When Ti diffusion in bulk Al is calculated with r2SCAN (remark: this method missed its lab check), the substitutional titanium energy relative to the most stable titanium state there is 0.00 eV and the energy of the Ti_Al–V_Al pair relative to the most stable Ti state there is 0.64 eV.